First-principles data

CuAu-I-type platinum manganese; BLYP; E_f: -0.49 eV/atom
Bi2 Ca1 (Cmcm); HSE06+D3; E_f: -0.69 eV/atom
europous oxide (Fm-3m); BLYP; E_f: -2.88 eV/atom; vs measured: formation enthalpy -587.4 kJ/mol (rock-salt, 298 K)
cubic lanthanum dihydride; PBE+D3; E_f: -0.67 eV/atom; vs measured: formation enthalpy -49.6 kcal/mol, or -0.717 eV/atom (from dissociation pressures)